Formula	Symmetry	Case	Functional	Remark	Result
tetragonal Cu4 Ti3	I4/mmm, no. 139	+1% uniaxial strain parallel to [001]	PBEsol+DMFT	-	largest screened d-shell local moment in the paramagnetic phase 0.377 Bohr magnetons; max. instantaneous d moment 1.699 Bohr magnetons; quasiparticle mass enhancement 1/Z 1.332
cubic Mg1 N1 Ti3	Pm-3m, no. 221	using the MgZr3N cell parameters	PBEsol+DMFT	-	largest screened d-shell local moment in the paramagnetic phase 0.326 Bohr magnetons; max. instantaneous d moment 1.711 Bohr magnetons; quasiparticle mass enhancement 1/Z 1.426
tetragonal Fe2 Ni3	I4/mmm, no. 139	-	PBEsol+DMFT	-	largest screened d-shell local moment in the paramagnetic phase 2.245 Bohr magnetons; max. instantaneous d moment 2.596 Bohr magnetons
VGaO2	R-3m	-	PBEsol+DMFT	-	largest screened d-shell local moment in the paramagnetic phase 0.960 Bohr magnetons; max. instantaneous d moment 1.866 Bohr magnetons; quasiparticle mass enhancement 1/Z 2.419
cubic Hf1 Mn1 Pd1 Rh1	F-43m, no. 216	-	PBEsol+DMFT	-	largest screened d-shell local moment in the paramagnetic phase 3.841 Bohr magnetons; max. instantaneous d moment 3.940 Bohr magnetons
trigonal Na1 Rh1 S2	P-3m1, no. 164	-	PBEsol+DMFT	-	largest screened d-shell local moment in the paramagnetic phase 0.000 Bohr magnetons; max. instantaneous d moment 1.159 Bohr magnetons
trigonal C5 Si2 V1 W2	P3m1, no. 156	-	PBEsol+DMFT	-	largest screened d-shell local moment in the paramagnetic phase 0.100 Bohr magnetons; max. instantaneous d moment 1.686 Bohr magnetons; quasiparticle mass enhancement 1/Z 1.053
hexagonal Co4 Ni1 Pt1	P6/mmm, no. 191	under 12 GPa	PBEsol+DMFT	-	largest screened d-shell local moment in the paramagnetic phase 1.038 Bohr magnetons; max. instantaneous d moment 1.688 Bohr magnetons; quasiparticle mass enhancement 1/Z 2.581
orthorhombic Ge1 O4 Rh1	Cmmm, no. 65	+2% uniaxial strain parallel to [010]	PBEsol+DMFT	-	largest screened d-shell local moment in the paramagnetic phase 0.405 Bohr magnetons; max. instantaneous d moment 1.359 Bohr magnetons; quasiparticle mass enhancement 1/Z 1.541
trigonal N6 Nb3 Ta2 Ti1	P3m1, no. 156	-	PBEsol+DMFT	-	largest screened d-shell local moment in the paramagnetic phase 0.216 Bohr magnetons; max. instantaneous d moment 1.572 Bohr magnetons; quasiparticle mass enhancement 1/Z 1.199
hexagonal Ag3 Ru1	P-6m2, no. 187	-	PBEsol+DMFT	-	largest screened d-shell local moment in the paramagnetic phase 0.604 Bohr magnetons; max. instantaneous d moment 1.686 Bohr magnetons; quasiparticle mass enhancement 1/Z 1.602
tetragonal Mn1 Rb2 S4 Sn1	I-42m, no. 121	-	PBEsol+DMFT	-	largest screened d-shell local moment in the paramagnetic phase 4.802 Bohr magnetons; max. instantaneous d moment 4.823 Bohr magnetons
monoclinic Ag1 Co1 Te4	P2/m, no. 10	-	PBEsol+DMFT	-	largest screened d-shell local moment in the paramagnetic phase 0.120 Bohr magnetons; max. instantaneous d moment 1.353 Bohr magnetons; quasiparticle mass enhancement 1/Z 1.114
cubic In1 Pd1 Pt1 Y1	F-43m, no. 216	-	PBEsol+DMFT	-	largest screened d-shell local moment in the paramagnetic phase 0.007 Bohr magnetons; max. instantaneous d moment 0.698 Bohr magnetons; quasiparticle mass enhancement 1/Z 1.005
monoclinic C2 Co1 N2 S2	C2/m, no. 12	under 2 GPa	PBEsol+DMFT	-	largest screened d-shell local moment in the paramagnetic phase 2.754 Bohr magnetons; max. instantaneous d moment 2.816 Bohr magnetons
hexagonal Al1 Au1 Ti1	P-62m, no. 189	-	PBEsol+DMFT	-	largest screened d-shell local moment in the paramagnetic phase 0.391 Bohr magnetons; max. instantaneous d moment 1.696 Bohr magnetons; quasiparticle mass enhancement 1/Z 1.325
monoclinic Fe1 Mo2 Ni1 Ta2	C2/m, no. 12	-	PBEsol+DMFT	-	largest screened d-shell local moment in the paramagnetic phase 0.354 Bohr magnetons; max. instantaneous d moment 1.825 Bohr magnetons; quasiparticle mass enhancement 1/Z 1.222
L12 TiCo3	Pm-3m	-3.6% biaxial strain in the (111) plane	PBEsol+DMFT	-	largest screened d-shell local moment in the paramagnetic phase 0.331 Bohr magnetons; max. instantaneous d moment 1.617 Bohr magnetons; quasiparticle mass enhancement 1/Z 1.614
trigonal Co1 O2 Se2 Sr2 Zn1	P3m1, no. 156	-	PBEsol+DMFT	not the ground state	largest screened d-shell local moment in the paramagnetic phase 2.825 Bohr magnetons; max. instantaneous d moment 2.860 Bohr magnetons
FeNi4	Immm	-	PBEsol+DMFT	-	largest screened d-shell local moment in the paramagnetic phase 2.375 Bohr magnetons; max. instantaneous d moment 2.670 Bohr magnetons
hexagonal Cd2 Mn1 S3	P63mc, no. 186	(11-20) plane strained biaxially by +3%	PBEsol+DMFT	not the ground state	largest screened d-shell local moment in the paramagnetic phase 4.829 Bohr magnetons; max. instantaneous d moment 4.847 Bohr magnetons
full-Heusler FeCo2Ga	-	-	PBEsol+DMFT	-	largest screened d-shell local moment in the paramagnetic phase 2.601 Bohr magnetons; max. instantaneous d moment 2.802 Bohr magnetons
cubic Fe1 Ga1 Mn2	F-43m, no. 216	-	PBEsol+DMFT	-	largest screened d-shell local moment in the paramagnetic phase 2.939 Bohr magnetons; max. instantaneous d moment 3.251 Bohr magnetons
rhombohedral ordered Zr0.25Ti0.75S2	R-3m, no. 166	under 6 GPa	PBEsol+DMFT	-	largest screened d-shell local moment in the paramagnetic phase 0.031 Bohr magnetons; max. instantaneous d moment 1.451 Bohr magnetons